{"compound": "beta-Si3N4", "system": "P_Si-P_Si associate", "method": "PBE0", "transition level above valence band (+2/0) [eV]": 3.27, "transition level above valence band (0/-2) [eV]": 4.97}